[HSE06@PBE] hexagonal HfSiC₂ (P6₃mc): calculated E_g (direct) = 1.794 eV
[HSE06@PBE] orthorhombic ordered Hf₀.₇₅Zr₀.₂₅O₂ (Pmm2), +1.6% isotropic strain within the (001) plane: calculated E_g (direct) = 6.202 eV